Simulation summary

With r2SCAN, we obtain for MgPt₅ (space group Cmmm) a lowest Γ-point phonon frequency excluding acoustic modes (imaginary reported as negative) of 89.15 cm^-1.